- rhombohedral BaTiO3 in R3m, Pd on Ti's site: r2SCAN meta-GGA (remark: this charge state isn't settled) distance from the Pd atom to its nearest neighbour, O (charge +2) 2.01 Å, displacement of the Pd atom from the lattice site (charge +2) 0.13 Å
- layered hexagonal (held flat) GaN with Mg on 12.5% of the cation sites and Ge on 12.5% of the cation sites, stress-free, one quasi-random Ga36Mg6Ge6N48 cell: DFT (PBEsol) (remark: not checked against measurements) lattice constant a 3.341 Å, lattice constant c 4.615 Å
- cubic InAl3P4 in #215, point defect Co_i, chemically ordered alloy, elemental reservoirs (Δμi = 0 for all species): HSE06 hybrid DFT (remark: a lower state may be missing; a hybrid suits this metal reservoir poorly; not checked against measurements) formation energy with Fermi level in mid gap 0.93 eV, most stable charge with Fermi level in mid gap 1 e, formation energy with Fermi level at valence band top (charge +2) -0.81 eV, formation energy with Fermi level at valence band top (charge +1) -0.27 eV, formation energy with Fermi level at valence band top (charge 0) 1.67 eV
- gaseous Ti(OMe)3(SMe), name: (methanethiolato)trimethoxotitanium: G0W0@ωB97X-D3(BJ)//ωB97X-D3(BJ) (remark: not checked against measurements) binding energy of occupied level 7 (counted from the highest, with levels of like energy grouped) 12.2 eV, binding energy of occupied level 8 (counted from the highest, with levels of like energy grouped) 14.5 eV, binding energy of occupied level 9 (counted from the highest, with levels of like energy grouped) 15.3 eV, binding energy of occupied level 10 (counted from the highest, with levels of like energy grouped) 15.5 eV, binding energy of occupied level 11 (counted from the highest, with levels of like energy grouped) 15.7 eV, binding energy of occupied level 12 (counted from the highest, with levels of like energy grouped) 19.3 eV
- clean In0.5Ga0.5As(110), Si atom (in Cl3Si; bonded to 3 Cl, and to As of the surface) of reacted SiCl4 (split into Cl3Si (on As) and Cl (on Ga)), adsorption density 0.69 nm⁻²: r²SCAN ΔSCF on r²SCAN+rVV10 geometries (remark: its lab check passed, but had no case like this; the alloy is an ordered stand-in; other products may be lower) core-level Si 2p3/2 binding energy (from the vacuum level of the adsorbate-free surface, calibrated to one measured line) 107.68 eV
- bixbyite indium(III) oxide, point defect Ag_In, at the In site with 6 O neighbors (average distance 2.19 Å), spin moment 1 μB in the +1 charge state and 0 μB in the 0 charge state, with the +1 charge state in a metastable structure: r2SCAN meta-GGA (remark: the host also self-traps holes; such barriers missed their lab check, and real ones can be far lower) classical capture barrier from the configuration-coordinate curves (hole capture at charge 0) 0.01 eV, Marcus capture barrier (hole capture at charge 0) 0.01 eV
- wurtzite GaN in P63mc, B on Ga's site next to interstitial N, charge 0, Cs symmetry, local vibrational mode: the 2nd highest of 10, shared by the defect's N and B: HSE06 at r²SCAN's lattice harmonic wavenumber 981 cm-1
- a single H adatom on bare monoclinic ZrO2(-111): rev-vdW-DF2 (remark: not checked against measurements) adsorption energy from the free atom (negative if bound) -1.527 eV
- inward oxygen diffusion at ScSi(010) (Sc-terminated), axis convention c < a < b, Γ_O = 5.2 nm⁻² (3 atoms per cell), only the most weakly bound adatom moves, most stable surface site → most stable site 0–2.15 Å deep: rev-vdW-DF2 + harmonic transition-state theory (remark: not checked against measurements) log10 of the rate constant in s⁻¹ (200 °C) 3.1, log10 of the rate constant in s⁻¹ (300 °C) 4.9, log10 of the rate constant in s⁻¹ (400 °C) 6.1
- cubic aluminium phosphide, point defect Ca_Al, chemical potentials referenced to the elemental phases: r²SCAN with HSE06 band edges (remark: not checked against measurements) formation energy with Fermi level in mid gap 1.22 eV, most stable charge with Fermi level in mid gap -1 e
- a-SiO2 terminated by OSi(CH3)3 (2.1 nm⁻²) and OH (2.1 nm⁻²), O atom (in C3H6O2; bonded to H and C; donating an H bond to O) of reacted EtCOOH (turned into C4H9O2 (with CH3 from the slab, on Si)), adsorption density 0.69 nm⁻²: PBEsol ΔSCF on r²SCAN+rVV10 geometries (remark: not checked against measurements; one small patch, and a learned potential made the glass; the surface is metastable, as it has a lower form; other products may be lower) core-level O 1s binding-energy shift (relative to O bonded to H and C in gaseous EtCOOH) -2.69 eV
- EtCp* → cyclo[C(CHCH3)CHCHCHCH]* + H* on Rh(100): rev-vdW-DF2 (remark: not checked against measurements) reaction energy (each species adsorbed separately) -0.44 eV